Within DD-RSH-CAM, the point defect Sb_Se in tetragonal ordered Mg0.5Zn0.5Se (P-4m2, #115) (an ordered alloy) is found to have a Sb–Se nearest-neighbour bond length for charge +3 of 2.58 angstrom, an off-center displacement of Sb (charge state +3) of 1.72 angstrom, a Sb–Zn nearest-neighbour bond length for charge +1 of 2.65 angstrom, an off-center displacement of Sb (charge state +1) of 0.62 angstrom, a Sb–Zn nearest-neighbour bond length for charge 0 of 2.59 angstrom and an off-center displacement of Sb (charge state 0) of 0.12 angstrom.